First-principles data

1. AgCmS2 [P21/c, #14]: r2SCAN mean electron mass 0.55 m_e
2. NaOH [P21/m, #11]: r2SCAN+rVV10 mean electron mass 0.47 m_e
3. C3H7MnNO7 [P212121, #19]: r2SCAN+U+rVV10 mean electron mass 7.00 m_e
4. RbLiBeBr4 [P21/m, #11]: r2SCAN+rVV10 mean electron mass 0.35 m_e